Relaxed structures from a DFT study of Cu on La's site in La2O3 (P-3m1)

They can include metastable forms, forms that only their symmetry keeps from distorting, and reference structures, such as a clean host or a free molecule. Many lattices were held, and may come from another functional. Learned potentials proposed many of the starting structures, and made any amorphous part.

A supercell with the defect (1 Cu, 47 La and 72 O atoms, charge +1, net moment 1 μB), relaxed in HSE06:
120
Lattice="0 13.6321 0 11.8057 -6.816 0 0 -6.816 -12.254" pbc="T T T"
O 5.935 -10.19 -12.23
O 9.791 -10.213 -12.187
O 7.869 -6.837 -12.245
O 11.794 -6.776 -12.216
O 9.827 -3.422 -12.241
O 1.921 -3.27 -12.166
O 7.812 -0.037 -12.229
O 11.528 -0.173 -12.07
La 11.736 -11.439 -10.776
La 3.902 -4.564 -10.797
La 1.841 5.691 -10.804
La 6.015 -8.01 -10.718
La 9.888 -7.96 -10.723
La 7.859 -4.56 -10.739
La 11.763 -4.533 -10.726
La 9.798 -1.153 -10.708
La 5.889 -1.127 -10.74
La 1.973 -1.015 -10.715
La 3.943 2.338 -10.748
La 7.872 2.268 -10.72
O 5.838 -5.723 -10.191
O 3.927 4.651 -10.195
O 1.943 -5.694 -10.131
O 9.818 -5.681 -10.06
O 0.059 -2.309 -10.133
O 3.893 -2.31 -10.149
O 7.796 -2.318 -10.056
O 1.977 1.196 -10.104
O 5.877 1.155 -10.094
O 7.92 -9.085 -10.028
O 11.775 -2.298 -10.022
O 9.791 1.138 -10.029
O 3.919 -4.568 -8.364
O 11.795 -11.382 -8.335
O 5.936 -7.97 -8.313
O 9.914 -7.945 -8.258
O 7.826 -4.584 -8.317
O 11.789 -4.551 -8.276
O 1.983 -1.096 -8.323
O 5.85 -1.12 -8.301
O 3.941 2.344 -8.345
O 7.854 2.283 -8.257
O 1.935 5.653 -8.299
O 9.796 -1.145 -8.234
La 5.866 -5.69 -7.669
La 0.054 -2.317 -7.682
La 3.921 -2.316 -7.686
La 5.88 1.154 -7.656
La 3.935 4.592 -7.694
La 1.948 7.924 -7.675
La 9.815 -5.648 -7.623
La 7.817 -2.302 -7.636
La 11.756 -2.283 -7.618
La 9.831 1.137 -7.624
La 1.972 1.179 -7.623
La 7.924 4.555 -7.611
O 1.982 -3.389 -6.178
O 5.837 -3.424 -6.177
O 9.743 -3.428 -6.162
O 3.948 6.798 -6.173
O 7.888 -6.832 -6.128
O 7.798 0.012 -6.071
O 3.898 0.101 -6.079
O 5.875 3.403 -6.082
O 9.89 3.413 -6.124
O 0.018 6.836 -6.137
O 0.209 0.066 -5.99
O 2.032 3.286 -6.027
La 9.872 -7.97 -4.603
La 7.908 -4.563 -4.601
La 3.959 -4.539 -4.609
La 1.985 -1.118 -4.637
La 5.904 -1.107 -4.588
La 9.814 -1.14 -4.626
La 3.958 2.307 -4.632
La 7.866 2.262 -4.606
La 1.97 5.683 -4.602
La 5.927 5.675 -4.626
La 0.007 9.093 -4.603
La 0.093 2.218 -4.439
O 9.874 -5.704 -3.97
O 7.849 -2.283 -3.962
O 11.802 -2.263 -4.003
O 9.847 1.134 -3.974
O 7.887 4.539 -3.974
O 1.985 7.955 -3.959
O 5.912 7.952 -3.966
O 3.937 -2.276 -3.928
O 5.889 1.163 -3.882
O 3.953 4.551 -3.915
O 0.063 11.373 -3.926
O 2.129 1.074 -3.66
O 7.893 -4.566 -2.166
O 9.825 -1.126 -2.193
O 7.894 2.273 -2.173
O 1.962 5.681 -2.173
O 5.914 5.681 -2.189
O 9.844 5.657 -2.204
O 0.004 9.109 -2.169
O 3.952 9.082 -2.15
O 11.681 -4.442 -2.124
O 5.914 -1.133 -2.143
O 2.018 -0.982 -2.098
Cu 2.813 0.672 -1.973
O 3.799 2.221 -2.027
La 11.762 -2.259 -1.557
La 9.887 -5.702 -1.508
La 3.962 -2.293 -1.514
La 7.883 -2.29 -1.522
La 5.953 1.149 -1.495
La 9.858 1.151 -1.524
La 7.881 4.544 -1.519
La 3.966 4.587 -1.535
La 5.933 7.938 -1.524
La 1.968 7.964 -1.527
La 0.011 11.412 -1.506
O 3.72 0.143 -0.41
O 5.893 3.405 -0.073
O 3.915 6.783 -0.024
O 1.941 10.293 -0.042
